Task: estimate the r²SCAN result for P on C's site at the Si core of the 30° Shockley partial in SiC (F-43m) (Burgers vector 1/6⟨112⟩, line along ⟨110⟩, glide plane (111), core structure: glide set, with its core atoms paired along the line, one defect per 12.3 Å of line).
Answer: d_min(P–X) in bulk, X = any neighboring atom, charge state +1 2.15 angstrom and Löwdin charge of P in the bulk, charge state +1 -0.09 e